First-principles data

Formula	Symmetry	Functional	Remark	ΔH_mix relative to MgHg2Te3 (I-4m2) and MgCd2Te3 (I-4m2) [meV per atom]
MgCdHgTe3	#21	PBE+D3(BJ)	doubtful: it includes the strain energy of another functional's geometry	1.259